First-principles data

r²SCAN run on rhombohedral indium copper oxide (InCu3O2) (R-3m), under 7.5 GPa finished: calculated band gap = 0.00 eV
GGA-PBE run on rhombohedral manganese tin phosphide (Mn3SnP) (R-3m) finished: volume per atom = 16.7 Å^3/atom